Simulation summary

Formula; Symmetry; Functional; Remark; Formation energy [eV per atom]
NiSi₂P₃; Cm, monoclinic; SCAN; -; -0.26
Ru₂AlB₂; Cmmm, orthorhombic; TM; doubtful: it includes the strain energy of another functional's geometry; -0.39